DFT results

formula  symmetry  functional  remark  result  observed
ZnBeTe$_2$  Pmn2$_1$  r²SCAN+rVV10  -  m$_e$*[010] 0.20 m_0; a-axis electron effective mass 0.42 m_0; c-axis electron effective mass 2.5 m_0  -
Rb2CeAcTe4  P2/m  r²SCAN+rVV10 shifted to the HSE06 gap  -  static refractive index n(0) 2.22; ion-clamped dielectric constant 4.94; refractive index at 589 nm 2.35; optical birefringence (λ → ∞) 0.109; birefringence (λ = 589 nm) 0.146; direct optical absorption onset E$_{onset}$ at 1 μm⁻¹ 3.36 eV  -
Li$_7$MoO$_6$  P1  r²SCAN+U shifted to the HSE06 gap  -  589 nm refractive index along an indicatrix axis inclined at 38° to b 1.99; RI at 589 nm (vibration direction 31° from a) 2.05; n(589 nm) at 12° from c 2.11  -
FeCu$_5$  Amm2  r²SCAN  -  plasma frequency 4.64 eV; RMS Fermi velocity 4.45 ×10⁵ m/s; bulk resistivity × electron mean free path 11.4 ×10⁻¹⁶ Ω m²; lowest plasma frequency ω$_p$ 3.09 eV; ħω_p (max) 5.74 eV; electrical resistivity times electron mean free path (ρ·λ) for transport along the best axis 7.47 ×10⁻¹⁶ Ω m²  -
SrH2Br4  I-42d  r²SCAN+rVV10 shifted to the HSE06 gap  -  direct optical absorption onset E$_{onset}$ at 1 μm⁻¹ 5.67 eV; calculated absorption onset energy minus bandgap 0.28 eV; direct optical absorption onset E$_{onset}$ at 10 μm⁻¹ 6.09 eV; absorption coefficient at 589 nm from direct transitions 0.00 per μm; maximum theoretical PV efficiency for a 0.5-micrometer-thick absorber (direct absorption only) 0.0 %  -
C$_{13}$H$_{14}$N$_2$O$_6$S  P-1  r²SCAN+rVV10  -  ΔE$_{hull}$ 169 meV/atom; atomisation energy per atom 4.93 eV atom⁻¹; D$_{calc}$ 1.70 g cm⁻³  -
KCuRhBr6  C2  r²SCAN+rVV10  -  ΔE$_{hull}$ 62 meV/atom; atomisation energy per atom 2.97 eV atom⁻¹; D$_{calc}$ 4.30 g cm⁻³  -
LiBeN$_2$H$_5$F$_4$  Pna2$_1$  r²SCAN shifted to the HSE06 gap  -  a-axis refractive index at 589 nm 1.41; refractive index along the b axis at 589 nm 1.42; refractive index along the c axis at 589 nm 1.42  refractive index 1.3985 (single crystal, at 644 nm, least principal value), refractive index 1.4114 (single crystal, at 468 nm, greatest principal value)
Ru2VIn  P4/mmm  r²SCAN  -  imaginary dielectric function ε$_2$ (interband only) at 0.5 eV 16; imaginary dielectric function ε$_2$ (interband only) at 0.75 eV 19; imaginary dielectric function ε$_2$ (interband only) at 1 eV 30; imaginary dielectric function ε$_2$ (interband only) at 1.25 eV 28; imaginary dielectric function ε$_2$ (interband only) at 1.5 eV 33; imaginary dielectric function ε$_2$ (interband only) at 2 eV 36  -
SrIrGa2  Cmcm  r²SCAN  metallic, and in good metals electrons carry most of the heat  K/G 2.12; v$_l$ 3.66 km/s; shear wave velocity 1.97 km/s; mean sound velocity v$_m$ 2.20 km/s; characteristic Debye temperature Θ 236 K; minimum lattice thermal conductivity κ$_{min}$ 0.55 W/m·K  -
CaAuZn$_3$  Cmcm  r²SCAN  -  heat of formation -0.4 eV atom⁻¹  -
USbS$_4$  C2/m  r²SCAN+rVV10 shifted to the HSE06 gap  -  static refractive index n(0) 2.94; ion-clamped dielectric constant 8.63; refractive index at 589 nm 3.36; optical birefringence (λ → ∞) 0.700; birefringence (λ = 589 nm) 1.047; direct optical absorption onset E$_{onset}$ at 1 μm⁻¹ 1.78 eV  -